Q: What does rev-vdW-DF2 give for the surface reaction CCCCC_ads → CCC_ads + C2_ads over Mo(110)?
A: The C···C distance in the TS, breaking bond is 1.95 Å, the imaginary frequency of the transition state (magnitude, rigid slab) is 311 cm⁻¹, the net charge on the adsorbate at the saddle point (Bader partitioning) is -2.92 e and the zero-point energy correction to the forward activation energy is -0.06 eV.

Q: What does rev-vdW-DF2 give for the surface reaction CF3CO_ads → CF3_ads + CO_ads over Rh(111)?
A: The C···C distance in the TS, breaking bond is 2.02 Å, the imaginary frequency of the transition state (magnitude, rigid slab) is 370 cm⁻¹, the net charge on the adsorbate at the saddle point (Bader partitioning) is -0.56 e and the zero-point energy correction to the forward activation energy is -0.07 eV.

Q: What does rev-vdW-DF2 give for cyclo[C(C)CCCHCHCH]* → CCCHCHCHCC* on Ru(10-15)?
A: The C···C distance in the TS, breaking bond is 2.03 Å, the imaginary frequency of the transition state (magnitude, rigid slab) is 337 cm⁻¹, the net charge on the adsorbate at the saddle point (Bader partitioning) is -1.40 e and the zero-point energy correction to the forward activation energy is -0.07 eV.

Task: estimate the rev-vdW-DF2 result for the surface reaction CCHCH2CCCHCHC_ads → CCH2CHC_ads + CCHCHC_ads over Ir(111).
Answer: C···C distance in the TS, breaking bond 2.01 Å, imaginary frequency of the transition state (magnitude, rigid slab) 554 cm⁻¹, net charge on the adsorbate at the saddle point (Bader partitioning) -1.03 e and zero-point energy correction to the forward activation energy -0.10 eV

Task: estimate the rev-vdW-DF2 result for the reaction (Cp)* → CHCHCHCHCH* on Ni/Si-terminated NiSi(111).
Answer: C···C distance in the TS, breaking bond 2.28 Å, imaginary frequency of the transition state (magnitude, rigid slab) 275 cm⁻¹, net charge on the adsorbate at the saddle point (Bader partitioning) -2.18 e and zero-point energy correction to the forward activation energy -0.09 eV